DFT results

CH3C(O)NCH* on Co(0001)
functional: rev-vdW-DF2
net Bader charge on the adsorbate: -0.77 e
work function change on adsorption (one adsorbate per 0.85 nm²): -1.14 eV
highest harmonic wavenumber of the adsorbate: 3067 cm-1

Hf centre with 3 N(CH3)2 groups adsorbed at the Hf/N-terminated (100) face of HfN
functional: rev-vdW-DF2
remark: the program warned about an electronic state
net Bader charge on the adsorbate: -0.53 e
work function change on adsorption (one adsorbate per 1.54 nm²): 0.10 eV
highest harmonic wavenumber of the adsorbate: 2995 cm-1

trimethyl(pyrrolidino)silane adsorbed on bare θ-TaN(0001), ending in Ta, coverage 1.12 per nm², intact
functional: r2SCAN+rVV10
remark: the surface is metastable, as it has a lower form; at best metastable, as a reacted form is lower in r2SCAN+rVV10
net Bader charge on the adsorbate: -0.22 e
work function change on adsorption: -1.99 eV

MoCl5 adsorbed on α-cristobalite SiO2(101) with 2.4 OSiMe3 and 2.4 OH per nm², coverage 0.61 per nm², intact
functional: r2SCAN+rVV10
remark: distant slab atoms move, so it may depend on the cell's size; one of several forms of this termination
net Bader charge on the adsorbate: -0.07 e
vacuum level shift on adsorption: 0.36 eV
magnitude of the adsorbate's Hirshfeld spin moment: 0.98 μB

CH3C(O)CHC(O)CH2O* on Cu(111)
functional: rev-vdW-DF2
net Bader charge on the adsorbate: -1.30 e
work function change on adsorption (one adsorbate per 0.9 nm²): -0.90 eV
highest harmonic wavenumber of the adsorbate: 3093 cm-1

SiMe3(NMe2) adsorbed on fluorinated rutile SnO2(110), with 4.7 terminal F and 4.7 bridging F per nm², coverage 0.78 per nm², intact
functional: r2SCAN+rVV10
remark: the gap nearly closes, so it's sensitive to the cell and method; at best metastable, as a reacted form is lower in r2SCAN+rVV10
net Bader charge on the adsorbate: 0.96 e
vacuum level shift on adsorption: -3.20 eV
magnitude of the adsorbate's Hirshfeld spin moment: 0.98 μB

SiCl2N(C(CH3)(NCH3))(CH3) adsorbed on Sc/Si-terminated ScSi(010) (axes c < a < b)
functional: rev-vdW-DF2
net Bader charge on the adsorbate: -1.11 e
work function change on adsorption (one adsorbate per 1.16 nm²): 0.23 eV
highest harmonic wavenumber of the adsorbate: 3062 cm-1

WCl6 adsorbed on Si(100)-(2×1), with one Cl on each dimer atom, coverage 0.85 per nm², intact
functional: r2SCAN+rVV10
net Bader charge on the adsorbate: -0.01 e
vacuum level shift on adsorption: 0.03 eV

BH3 adsorbed on Cl-precovered Rh(111) with 7.0 Cl atoms per nm², 1.01 nm² cell
functional: rev-vdW-DF2
net Bader charge on the adsorbate: 0.07 e
work function change on adsorption: 0.10 eV
highest harmonic wavenumber of the adsorbate: 2494 cm-1

HBr on the bare (010) surface of orthorhombic NiSi (Pnma, b the shortest lattice parameter), coverage 0.89 per nm², intact
functional: r2SCAN+rVV10
remark: the thin slab distorts; the surface is metastable, as it has a lower form; at best metastable, as a reacted form is lower in r2SCAN+rVV10
net Bader charge on the adsorbate: 0.03 e
work function change on adsorption: -0.48 eV

AlMe2Cl adsorbed on InP(100)-(2×2), ending in P dimers with one H each, coverage 0.72 per nm², intact
functional: r2SCAN+rVV10
remark: at best metastable, as a reacted form is lower in r2SCAN+rVV10
net Bader charge on the adsorbate: -0.03 e
vacuum level shift on adsorption: 0.26 eV

CCH2CHC* on Ir(211)
functional: rev-vdW-DF2
net Bader charge on the adsorbate: -0.54 e
work function change on adsorption (one adsorbate per 1.09 nm²): -0.52 eV
highest harmonic wavenumber of the adsorbate: 2992 cm-1

SiF4 adsorbed on bare amorphous InGaZnO4, coverage 0.86 per nm², intact
functional: r2SCAN+rVV10
remark: one small patch, and a learned potential made the glass
net Bader charge on the adsorbate: 0.01 e
vacuum level shift on adsorption: 0.50 eV

C2H4 on a free-standing MoS2 monolayer, coverage 0.72 per nm², intact
functional: r2SCAN+rVV10
net Bader charge on the adsorbate: 0.01 e
vacuum level shift on adsorption: -0.04 eV

SnCl4 bound to hydroxylated α-Al2O3(0001), areal density of bridging OH 15.3/nm², coverage 0.73 per nm², intact
functional: r2SCAN+rVV10
remark: a bond of the surface opens
net Bader charge on the adsorbate: -0.13 e
vacuum level shift on adsorption: 1.21 eV

CH2C(C)C(C)CH2 adsorbed on Ru(0001)
functional: rev-vdW-DF2
net Bader charge on the adsorbate: -1.11 e
work function change on adsorption (one adsorbate per 1.02 nm²): -0.57 eV
highest harmonic wavenumber of the adsorbate: 3117 cm-1